First-principles data

r²SCAN predicts that hexagonal C₆Ge₃Ta₅Ti₂V₂ [P6₃/mmc, #194] has a formation enthalpy of -0.67 eV/atom.
r²SCAN+rVV10 gives Fm3̄m RbBr(100)/Fm3̄m HoN(100) a work per unit area to separate the interface into two free surfaces of 0.340 J/m², a shortest interfacial contact distance of 3.27 angstrom and a dipole-induced potential shift at the interface of -1.09 eV.